According to DFT-PBEsol, NiSrTeO6 (space group P312) has an enthalpy of formation of -1.54 eV atom⁻¹.

At the DFT-r2SCAN level, La3YAg4O4 (space group I4mm) shows an enthalpy of formation of -2.18 eV atom⁻¹.

At the SevenNet-0 (machine-learned potential) level, Y3Cu4Si3Ge (space group Imm2) shows an enthalpy of formation of -0.66 eV atom⁻¹.

According to rVV10, SnVS4 (space group P2/c) has an enthalpy of formation of -0.66 eV atom⁻¹.

At the PET-MAD-S 1.6+D3(BJ) (machine-learned potential) level, AgCuLu2Ba2S6 (space group Amm2) shows an enthalpy of formation of -2.01 eV atom⁻¹.

According to PET-OMAD-S (machine-learned potential), AlLa2Si (space group Pmc2_1) has an enthalpy of formation of -0.58 eV atom⁻¹.

According to DFT-HSE06, GaBaGeSb3 (space group P2_1/m) (remark: doubtful: it includes the strain energy of another functional's geometry) has an enthalpy of formation of -0.32 eV atom⁻¹.

At the SevenNet-0 (machine-learned potential) level, Sn2InPd2RhY3 (space group Amm2) (remark: doubtful: it relaxed to a cell whose proportions differ from the given one's by over 8%) shows an enthalpy of formation of -0.92 eV atom⁻¹.

According to SevenNet-l3i5 (machine-learned potential), Ir3S2Te4 (space group C2/m) has an enthalpy of formation of -0.27 eV atom⁻¹.

According to PET-OMat-S (machine-learned potential), PtCo5Fe3 (space group Imm2) has an enthalpy of formation of -0.01 eV atom⁻¹.

At the DFT (LDA) level, TaNa2CsS4 (space group I-42m) (remark: doubtful: it includes the strain energy of another functional's geometry) shows an enthalpy of formation of -1.25 eV atom⁻¹.

At the DFT-HSE06 level, ReBaF6 (space group R-3m) shows an enthalpy of formation of -3.01 eV atom⁻¹.

At the r2SCAN+rVV10 level, FeMn3C4 (space group Pmm2) shows an enthalpy of formation of 0.27 eV atom⁻¹.

At the mBEEF level, IrSc5LuO12 (space group P1) (remark: doubtful: it includes the strain energy of another functional's geometry) shows an enthalpy of formation of -3.17 eV atom⁻¹.

According to DFT-PBEsol, Ta2Mn3Ni (space group P63/mmc) has an enthalpy of formation of -0.30 eV atom⁻¹.

According to DFT-r2SCAN, In2Al6As6BiSb (space group Cm) has an enthalpy of formation of -0.39 eV atom⁻¹.

According to DFT-r2SCAN, AgCuCd2Ti8 (space group Pmm2) has an enthalpy of formation of -0.05 eV atom⁻¹.

At the DFT-PBEsol level, Mg3SiS (space group Imma) shows an enthalpy of formation of -0.46 eV atom⁻¹.

According to WC, AgNiSr3 (space group C2/m) (remark: doubtful: it includes the strain energy of another functional's geometry) has an enthalpy of formation of -0.09 eV atom⁻¹.

According to PET-OMat-S+D3(BJ) (machine-learned potential), K2PtCl6-type TiRb2Cl6 has an enthalpy of formation of -2.11 eV atom⁻¹. Measurements on it find a formation enthalpy of -1767 kJ/mol.

According to DFT-PBEsol, V3Nb2Cr2 (space group C2/m) has an enthalpy of formation of 0.05 eV atom⁻¹.

According to SevenNet-0 (machine-learned potential), Ni2CoFe (space group P-3m1) has an enthalpy of formation of 0.00 eV atom⁻¹.

At the DFT (LDA) level, Zr2S3 (space group R-3) (remark: doubtful: it includes the strain energy of another functional's geometry) shows an enthalpy of formation of -1.83 eV atom⁻¹.

At the SCAN+rVV10 level, a 2D slab of MgSb2F8 (space group C2/m) (thickness 1 layer) (remark: doubtful: it includes the strain energy of another functional's geometry) shows an enthalpy of formation of -2.80 eV atom⁻¹.

At the MACE-MPA-0 (machine-learned potential) level, RhNbBaAs2 (space group I-4m2) shows an enthalpy of formation of -0.79 eV atom⁻¹.

At the PET-OMat-S (machine-learned potential) level, La3NiAl5 (space group P-62m) shows an enthalpy of formation of -0.45 eV atom⁻¹.

At the DFT (LDA) level, Au3AgHf (space group Amm2) shows an enthalpy of formation of -0.31 eV atom⁻¹.

According to DFT-r2SCAN, CuZr6Ge2 (space group P-62m) has an enthalpy of formation of -0.53 eV atom⁻¹.

At the WC level, Mg3HgTe4 (space group Pmm2) shows an enthalpy of formation of -0.66 eV atom⁻¹.

According to DFT-PBEsol, GaAgRbF6 (space group C2) has an enthalpy of formation of -2.17 eV atom⁻¹.

At the SG4 level, Al3Ca2Se6 (space group C2/m) shows an enthalpy of formation of -1.09 eV atom⁻¹.

At the PET-OMAD-S (machine-learned potential) level, La6SbBi2As3 (space group C2) shows an enthalpy of formation of -1.15 eV atom⁻¹.